Compound & Space group & Method & Rigidity modulus [GPa] & Elastic modulus (E) [GPa] \\
\hline
strontium magnesium manganese oxide (SrMgMnO$_{3}$) & Imm2 & r2SCAN+U & 64 & 162 \\
La2Zn6Ge3 & P-62m & r²SCAN & 57 & 139 \\
AgBiP$_{2}$Se$_{6}$ & R3 & r²SCAN & 9 & 23 \\
SnGeSeS & R3m & r2SCAN+rVV10 & 19 & 49 \\